Within hybrid DFT (HSE06), the vacancy-Na pair (Va_{Mg}–Na_{Mg}) in MgO (Fm-3m) (charge +1, spin 2, about C2v symmetry, nucleus: Na with 6 O at 2.21 to 2.25 Å, part of the defect, 2.25 Å from the atom with the most spin) (remark: the isotropic part lacks core polarization) is found to have an isotropic part of the sodium-23 hyperfine tensor of -1.87 MHz and an anisotropic ²³Na hyperfine constant b (A∥ = a + 2b) of -0.37 MHz.
Cu on Zn's site next to Na on Zn's site in wurtzite ZnO (P63mc) (charge 0, spin 1, about Cs symmetry, nucleus: Na with 4 O at 2.17 to 2.25 Å, part of the defect, 3.17 Å from the atom with the most spin) was studied in hybrid DFT (HSE06) (remark: the isotropic part lacks core polarization), where its isotropic part of the sodium-23 hyperfine tensor equals -0.79 MHz and its anisotropic ²³Na hyperfine constant b (A∥ = a + 2b) equals 0.72 MHz.
Within hybrid DFT (HSE06), Na on Sr's site next to Sc on Ti's site in tetragonal SrTiO3 (I4/mcm) (charge -1, spin 1/2, about C1 symmetry, nucleus: Na with 9 O at 2.52 to 2.89 Å, part of the defect, 2.74 Å from the atom with the most spin) (remark: this charge is never the stable one; some of the distortion may be the host's own; the isotropic part lacks core polarization) is found to have an isotropic part of the sodium-23 hyperfine tensor of -4.52 MHz and an anisotropic ²³Na hyperfine constant b (A∥ = a + 2b) of 0.72 MHz.
A Na-on-Ga substitution in zinc-blende GaAs (charge -1, spin 1/2, about C3v symmetry, nucleus: Na with 4 As at 2.65 to 2.68 Å, part of the defect, 2.68 Å from the atom with the most spin) was studied in DD-PBE0 on HSE06 geometries (remark: the isotropic part lacks core polarization), where its isotropic part of the sodium-23 hyperfine tensor equals 9.52 MHz and its anisotropic ²³Na hyperfine constant b (A∥ = a + 2b) equals 7.97 MHz.